First-principles data

Formula & Case & Method & Remark & Harmonic frequency [1/cm] \\
\hline
α-cristobalite SiO2(101) with 4.9 single silanols per nm² & band of the Si-O stretch of OH bonded to Ga and Si (mixed with the Si-O stretch of OH bonded to Hf and Si; one mode per cell) at the reacting site after the step Ga-O-H* + HfCl4 → Ga-O-HfCl3* + HCl (earlier: GaMe3 binds at O-H and loses Me as CH4, then H2O replaces the grafted group's Me with OH, releasing CH4 (twice)), 1.6 nm² cell & PBEsol & such values missed their lab check in r2SCAN+rVV10; another conformer than in r2SCAN+rVV10; the product may have lower forms & 802 \\